Calculations on the Si adatom on Ni/Si-terminated δ-Ni2Si(101) (non-reconstructed surface, lowest-γ termination) with RPBE (remark: not checked against measurements) yield an E_f,eff (300 °C, stoichiometric bulk reference) of 0.31 eV.

With r²SCAN, we obtain for a single oxygen vacancy near the interface between (100)-oriented orthorhombic Hf0.5Zr0.5O2 and the amorphous Al2O3 beneath it (site 2.8 Å inside orthorhombic Hf0.5Zr0.5O2, counted from interface 2, coordinated to 2 Hf and 2 Zr) (remark: one site in one model; the same calculation in HSE06 missed its lab check) an effective Hubbard correlation energy U of the defect at charge +1 of 0.16 eV, an effective Hubbard correlation energy U of the defect at charge 0 of 1.14 eV and an effective Hubbard correlation energy U of the defect at charge -1 of 0.31 eV.

Calculations on CH3CH2OH adsorbed on Mo(110) precovered with 1.1 PhMe per nm² (lateral cell area: 1.75 nm²) with rev-vdW-DF2 (remark: this method missed its lab check on clean surfaces; the clean surface's cell may differ in width) yield a change in E_ads with respect to the pristine surface (positive = less strongly bound) of 0.09 eV.

Calculations on a surface Hf atom (bonded to 6 O, and to O of the adsorbate; 1.3 Å below the adsorbate-free surface's top heavy atom) beside reacted SiMe3(OH) (split into C3H9OSi (on Hf) and H (on O)) on clean (-111) face of HfO2 in the monoclinic phase (adsorption density 0.76 nm⁻²) with HSE06 ΔSCF on r2SCAN+rVV10 geometries (remark: its lab check passed, but had no case like this; other products may be lower; less sure for a transition metal in a compound) yield a Hf 4f7/2 core-level shift with respect to the substrate line of -0.26 eV.

With r²SCAN, we obtain for a Zn atom (neighbours O at 1.81, 1.88 and 1.98 Å; nearest metal In at 2.94 Å; 2.48 Å from the defect) at an O vacancy (charge +2; the missing O was bonded to 2 In and 1 Zn; nearest metals In at 2.4 Å, Zn at 2.5 Å, In at 2.6 Å, In at 3.3 Å and In at 3.6 Å) in a-InGaZnO (In:Ga:Zn = 10:1:1) (remark: such values missed their lab check; a learned potential made the glass; the structure isn't a minimum in HSE06; includes a lasting rearrangement of the glass) a C_Q (e²qQ/h) of ⁶⁷Zn of 49.9 MHz and an EFG tensor asymmetry of 0.75.

Calculations on V_Zn-mediated Cu_Zn diffusion in zincblende zinc sulfide in F-43m (path: the lowest for long-range travel, charge -3) with r²SCAN (remark: the pair may not be bound; not checked against measurements) yield a barrier height for migration of 1.19 eV, a migration volume (positive if pressure raises the barrier) of -1.1 Å3, a dE_m/dε for in-plane biaxial strain, (001) plane (ε > 0 in tension, min. over orientations) of -32 meV/%, a strain derivative of the migration barrier for biaxial strain in the (001) plane (tensile positive), maximum over orientations of 78 meV/%, a lower limit over orientations of the slope of hopping barrier versus tensile strain, uniaxial loading along [110] of -17 meV/% and a largest (most positive) strain coefficient of the migration energy among orientations, under uniaxial tension along [110] of 54 meV/%.

Calculations on the reaction Zr* + 4 F* + 4 CH3COOH(g) → Zr(CH3COO)4(g) + 4 HF(g) at the added Zr atom (originally bonded to 6 F) on β-ZrF4(100) with one added ZrF4 unit (A = 1.54 nm² per surface cell) with rev-vdW-DF2//r2SCAN+rVV10 (remark: r2SCAN+rVV10 missed its lab check on which materials etch) yield a ΔE_rxn per atom removed (overall reaction) of 2.00 eV.

With TASK, we obtain for near-interfacial V_O defect with one F atom added, a-HfO2 on a-SiO2 (in the amorphous SiO2, 5.5 Å away from interface 1) (remark: one site in one model; a metastable level in HSE06; the same calculation in HSE06 missed its lab check) a (+1/0) charge transition level above the VBM of amorphous HfO2 of 4.20 eV and a (0/-1) charge transition level above the VBM of amorphous HfO2 of 3.16 eV.

With HSE06 ΔSCF on r2SCAN+rVV10 geometries, we obtain for an N atom (in C6H14N; bonded to 2 C, and to Ga of the surface) of the adsorbed product of the step SiH3(NiPr2) → SiH3* + NiPr2* on bare GaAs(110) surface (adsorption density 0.74 nm⁻²) (remark: not checked against measurements; the product may have lower forms) a ΔBE(N 1s) vs. N bonded to 2 C and Si in SiH3(NiPr2)(g) of -1.92 eV.

With ωB97M-V//ωB97X-D3(BJ), we obtain for the gas-phase dissociation NbF5(py)⁺ → NbF5⁺ + pyridine (py: pyridine) (remark: not checked against measurements) a dissociation energy (T = 0 K) of 4.35 eV.

With optB88-vdW//rev-vdW-DF2, we obtain for HF/PtSi(011) (b < a < c setting, Si-terminated) with 5.1 F/nm² preadsorbed (lateral cell area: 1.58 nm²) (remark: the same calculation in rev-vdW-DF2 missed its lab check on clean surfaces) an adsorbate binding energy (negative = attractive) of -0.28 eV and a change in E_ads with respect to the pristine surface (positive = less strongly bound) of -0.03 eV.

Calculations on S trapped at a vacancy in Ti in P63/mmc (S next to 10 Ti, including the vacancy's formation, S taken from H2S with release of H2) with r2SCAN+rVV10 on rescaled r2SCAN geometries (remark: not checked against measurements) yield a solution energy E_sol excluding zero-point energy of -1.20 eV and an impurity solution energy after r2SCAN zero-point correction of -1.29 eV.

Calculations on diffusion of the interstitial Al along the Σ3 (111)[1-10] symmetric tilt grain boundary in rock-salt TiN with GGA-PBEsol (remark: not checked against measurements) yield a segregation energy referenced to the identical defect in bulk TiN (negative values favor segregation) of -0.17 eV.

With r2SCAN+rVV10//rev-vdW-DF2, we obtain for Rh(C2H4)2(acac) on Rh(111) with 6.4 CH3 nm⁻² preadsorbed (1.57 nm² cell, acac: acetylacetonate) (remark: the slab's lower magnetic state isn't used; a rough estimate, and no saddle; the path's top lies elsewhere) an E_barrier for adlayer penetration, from the gas phase of 0.31 eV.

Calculations on an In atom (bonded to 5 O; to 6 O without the defect; 2.84 Å from the defect) at an O vacancy with one H 2.6 Å away (charge -1; as H on metal; the missing O was bonded to 3 In; the metals nearest to the vacant site are In at 1.7 Å, In at 1.8 Å, In at 2.3 Å, In at 3.1 Å and Ga at 3.4 Å) in a-InGaZnO (In:Ga:Zn = 2:1:1) with HSE06 on r2SCAN geometries (remark: such values missed their lab check, which had only other elements; a learned potential made the glass; it may ionize in a larger cell; metals trap two of the electrons, and in HSE06 such forms are almost never as stable as charge +1) yield a C_Q(¹¹⁵In) of 265 MHz.

Calculations on a Zn atom (bonded to 4 O; 4.00 Å from the defect) at an O vacancy (charge +2; the missing O was bonded to 2 In and 1 Zn; nearest metals In at 2.4 Å, In at 2.4 Å, Zn at 2.7 Å, Zn at 3.0 Å and Zn at 3.4 Å) in amorphous ternary oxide containing indium and zinc in a mole ratio of 1 to 3 with r²SCAN (remark: not checked against measurements; a learned potential made the glass; without the cell's charged background, about 0.2 eV higher per unit of positive charge; with the core hole its sign may differ) yield an initial-state contribution to the Zn 1s binding energy shift from the average over Zn atoms in the defect-free film of -0.53 eV and a Zn 1s BE shift (initial state only, same atom, defective minus pristine) of -0.21 eV.